Task: estimate the evGW@r2SCAN result for Li3BrICl (Cc) (+0.75% biaxial strain in the (100) plane).
Answer: computed direct band gap 7.596 eV

Task: estimate the r2SCAN result for trigonal SrZrSO6 (P312) (sheared by +3.6% between the [11-20] and [0001] axes) (remark: without LO-TO splitting).
Answer: highest optical phonon frequency at Γ 754 cm⁻¹